DFT results

[LDA] a bilayer of α-In2Se3 (fourfold side up) on α-In2Se3 (fourfold side down) sliding from AbBcA BaCcB to AbBcA CbAaC stacking, at +1% biaxial strain, sites lettered from the bottom, anions in capitals (remark: not checked against measurements; a change to the β form may be easier than sliding): interlayer sliding barrier = 27.11 meV per unit cell, interlayer sliding barrier per unit area = 1.936 meV/Å^2